Calculated properties

| formula | symmetry | case | method | calculated band gap [eV] | lab value |
|---|---|---|---|---|---|
| PdRu5Ge3 | No. 38 | on the lattice of PdPt5Ge3 | PBEsol | 0.00 | - |
| orthorhombic MgSiN2 | No. 33 | at 4 GPa | MN15 | 7.48 | MgSiN2 (Pna21) at ambient pressure: band gap = 5.6 eV (X-ray emission and absorption) |